Compound, Case, Method, Remark, Energy required to form the defect in charge state +1 [eV]
substitutional Cl at the O site in low-density amorphous InGaZnO₄ (ρ = 5.53 g/cm³), "EF = EC, μ = ½E(Cl₂) and ½E(O₂), site with original d(O–Ga) = 1.85 Å, d(O–Zn) = 1.93 Å, d(O–In) = 2.14 Å", HISS, a learned potential made the glass; not checked against measurements; one site in one model; includes a lasting rearrangement of the glass, 1.74